Computed values

According to r2SCAN+rVV10, the reaction Si-Si + CH3OH → Si-OCH3 + H-Si of one molecule with one Si-Si bond in a-Si:H with C_H = 10 at.% (simulation cell: H12Si108) (at one 2.43 Å bond picked for a low product, with the attacked Si bonded to 4 Si, and the leaving Si to 4 Si at angles of 62°, 91° and 119° to the bond, in the product) (remark: a learned potential made the glass) has a distance between the attacked and leaving Si atoms of 3.32 angstrom, a separation between the Si under attack and the incoming molecule's O of 1.68 angstrom, a distance of the transferred hydrogen atom from the molecule's oxygen atom of 4.81 angstrom and a Si···H distance (leaving atom to transferred atom) of 1.50 angstrom.